Calculated properties

ordered In0.25Al0.5Ga0.25P0.25As0.75 (Pm, monoclinic) (+1% (001) biaxial strain) was studied in GGA-PBE (remark: doubtful), where its directional harmonic mean hole mass ⟨1/mh*⟩⁻¹ equals 0.140 m₀. Within r2SCAN+rVV10, SnNbS2Se2 (P3m1, trigonal) (under 4 GPa pressure) is found to have a density of states N(E) averaged over approximately EF ± 0.2 eV of 0.476 states/eV per atom. Within GGA-PBEsol, LaAu (Cmcm) (+1% biaxial strain in the (001) plane) (remark: without LO-TO splitting) is found to have an ω_max(Γ) of 120 cm^-1. Within LDA, B3PAsSb (Imm2) is found to have a lowest zone-center optical phonon frequency (negative if imaginary) of 139.0 cm^-1. Within GGA-PBE, Mn3S4 (Fd-3m, cubic) (+2.4% (111) biaxial strain) is found to have a net magnetization of 0.43 μB/atom. LaBiAl2O6 (R32, rhombohedral) was studied in GGA-PBEsol, where its lowest zone-center optical phonon frequency (negative if imaginary) equals -83.78 cm^-1. Within rev-vdW-DF2, Sc2PCl2Br (P2/m, monoclinic) is found to have a me* of 2.83 m₀. Within GGA-PBEsol, TiAg (Pm-3m, cubic) (in the MgAg lattice) is found to have a net magnetization of 0.52 μB/atom.